## gallium aluminum antimonide (GaAl4Sb5) (#8)
HSE06 results
calculated minimum direct energy gap: 1.871 eV
harmonic mean of the directional hole effective masses: 0.177 m0
GH: 33.21 GPa
Young's modulus E in the Hill approximation: 83.12 GPa
Poisson's ratio from the Hill-averaged bulk and shear moduli: 0.251
theoretical Vickers hardness (Hv, empirical model): 5.015 GPa
experimental value: Al0.8Ga0.2Sb (alloy, F-43m): band gap = 1.49 eV (300 K, cast ingot, p-type 8.6e17 to 2.8e18 cm-3, optical)